First-principles data

formula  space group  case  method  result
tetragonal Y₂RhSi₂  P4/mbm  (100) facet, film 6.5 angstroms in thickness  DFT-PBEsol  density of states within about 0.2 eV of the Fermi level 0.839 states/eV per atom
trigonal In₄NP₃  P3m1  (11-20) facet, film 10.0 angstroms in thickness  PBEsol+D3  ionization energy 5.14 eV